Simulation summary

compound	space group	system	functional	remark	result
Y$_4$Sb$_3$Bi	Pm$\bar{3}$m, cubic	neutral Sb on the Bi site (Sb$_\text{Bi}$), 32-atom cell	r²SCAN	-	mean outward displacement of first-shell atoms from the defect site -0.026 Å; greatest distance moved by any host atom 0.026 Å
fluorite-type PtIn$_2$	-	Ta substituting for In (Ta$_\text{In}$), 3.12% Ta	GGA-PBEsol	doubtful: the k-mesh, or the interpolation on it, may be too coarse	density of states N(E) averaged over approximately E$_F$ ± 0.4 eV 0.375 states/eV per atom
Co2Ga2Sn	P-3m1	-	MACE-MPA-0 (machine-learned potential)	-	polycrystalline shear modulus in the Voigt-Reuss-Hill approximation 54.49 GPa; VRH Young's modulus 141.1 GPa; elastic constant C$_{11}$ 185.6 GPa; elastic constant C$_{12}$ 74.32 GPa; elastic constant C$_{13}$ 68.37 GPa; elastic constant C$_{33}$ 243.6 GPa
ordered Cd$_{0.5}$Zn$_{0.5}$S$_{0.25}$Se$_{0.75}$	Amm2, orthorhombic	Ga substituting for Cd (Ga$_\text{Cd}$), 1 in 8	LDA	doubtful: it includes the strain energy of another functional's geometry	energy of substitution 0.74 eV
HfNb5C4	C2/m	-	r²SCAN+SOC	-	density of states N(E) averaged over approximately E$_F$ ± 0.2 eV 0.371 states/eV per atom
TaB$_2$	P$\bar{3}$m1, trigonal	Mg substituting for Ta (Mg$_\text{Ta}$), 1 in 18	r²SCAN	-	a 3.083 Å; unit-cell edge length c 3.321 Å; average distance from the dopant site to its 12 nearest neighbors 2.419 Å; change in cell volume per atom -0.063 %
Ir$_5$Rh$_4$	Immm, orthorhombic	(010) face, 8.1 Å film	SevenNet-l3i5 (machine-learned potential)	-	E$_{surf}$ 2.30 J/m^2
Y$_2$CrAgC	P4/mmm, tetragonal	Mg substituting for Ag (Mg$_\text{Ag}$), 1 in 6	r²SCAN+rVV10	-	density of states N(E) averaged over approximately E$_F$ ± 0.4 eV 0.405 states/eV per atom; DOS spin polarization near E$_F$ -6.89 %; net μ$_{spin}$ per cell 15.08 Bohr magnetons; maximum spin magnetic moment on a single atom 2.478 Bohr magnetons
HfZrCGe	P-6m2	-	r²SCAN+SOC	-	density of states N(E) averaged over approximately E$_F$ ± 0.4 eV 0.356 states/eV per atom
Sb$_2$SSeI$_2$	Pm, monoclinic	two-dimensional (2D) nanosheet, 1 layer	rVV10	doubtful	electron affinity 4.55 eV
CsBiO$_2$	C2/c, monoclinic	neutral O-site vacancy (V$_\text{O}$), 32-atom cell	HSE	-	calculated widest gap in the density of states around E$_F$ 1.746 eV; calculated HOMO-LUMO gap 1.746 eV
Mg2Mo3O8	P63mc	Ga substituting for Mg (6-fold site), 1 in 4	r²SCAN+D3(BJ)	doubtful: this method may have relaxed the cell to another structure than the given one	calculated widest gap in the density of states around E$_F$ 0.795 eV; calculated HOMO-LUMO gap 0.000 eV
RbCrF$_6$	R$\bar{3}$, rhombohedral	(11$\bar{2}$0) face, 11.3 Å film	rMS-RPBEl	doubtful: it includes the strain energy of another functional's geometry	E$_{surf}$ -0.01 J/m^2
W3MoS3Se5	Pm	-	PBE0	-	calculated widest gap in the density of states around E$_F$ 1.922 eV; calculated HOMO-LUMO gap 1.922 eV
ThAsS	P4/nmm, tetragonal	(101) face, 3.6 Å film	HSE	doubtful: it includes the strain energy of another functional's geometry	E$_{surf}$ 0.91 J/m^2
SrAg8Ga4	C2/m	neutral Ag vacancy (10-fold site), 26-atom cell	r²SCAN	-	mean outward displacement of first-shell atoms from the defect site -0.052 Å; greatest distance moved by any host atom 0.148 Å
TaW$_2$MoSe$_8$	P$\bar{6}$m2, hexagonal	neutral Mo on the W site (Mo$_\text{W}$), 36-atom cell, from the pure elements	rVV10	-	ΔE$_f$ -0.42 eV
Hf$_6$C$_5$O	C2/m, monoclinic	-	OFR2	-	calculated bandgap 0.00 eV
CuClI	P$\bar{1}$, triclinic	-	MS-PBEl	doubtful: it includes the strain energy of another functional's geometry	ΔE$_f$ -0.26 eV/atom
InGa6P3As4	R3m	-	revPBE0	-	calculated widest gap in the density of states around E$_F$ 2.226 eV; calculated HOMO-LUMO gap 2.226 eV
vacancy-ordered double perovskite Cs$_2$TeBr$_6$	-	(111) face, 6.3 Å film	r²SCAN	-	IP 6.15 eV
Ag4Zn2Al	Cmmm	neutral Zn vacancy, 28-atom cell	GGA-PBEsol	doubtful	density of states N(E) averaged over approximately E$_F$ ± 0.4 eV 0.302 states/eV per atom
WVO$_4$	Pmn2$_1$, orthorhombic	(100) face, 4.2 Å film	r²SCAN	-	E$_{surf}$ 1.63 J/m^2
Ta$_3$VCu$_2$	Amm2, orthorhombic	-	BEEF-vdW	-	average volume per atom 15.7 Å3/atom
Rb$_2$N$_3$I	P4/mbm, tetragonal	Se substituting for N (Se$_\text{N}$) (5-fold site), 1 in 12	HSE	-	a 6.489 Å; unit-cell edge length c 8.271 Å; avg. dopant–NN distance 1.771 Å; change in cell volume per atom 5.950 %
Mn3PtN	P-4m2	neutral Mn vacancy (site 1 of 2), 40-atom cell	r²SCAN	-	mean outward displacement of first-shell atoms from the defect site 0.049 Å; greatest distance moved by any host atom 0.157 Å
Bi2SeO6	Ccce	-	r²SCAN+D3(BJ)-ATM	-	electron effective mass m* 0.48 m₀
K$_2$SCl$_6$	C2/m, monoclinic	-	PBEsol+D3	-	calculated bandgap 1.97 eV
Bi2IBr5	P1	-	r²SCAN	doubtful	harmonic mean of the directional hole effective masses 1.567 m₀
BaCu$_4$P$_2$	C2/m, monoclinic	(110) face, 3.8 Å film	HSEsol+SOC	-	density of states N(E) averaged over approximately E$_F$ ± 0.2 eV 0.137 states/eV per atom
WC-type ZrTe	-	Ca substituting for Zr (Ca$_\text{Zr}$), 1 in 18	GGA-PBEsol	-	density of states N(E) averaged over approximately E$_F$ ± 0.4 eV 0.424 states/eV per atom
Cu3Si	C2/m	neutral Cu vacancy (site 2 of 3), 32-atom cell	r²SCAN+rVV10	-	density of states N(E) averaged over approximately E$_F$ ± 0.4 eV 0.298 states/eV per atom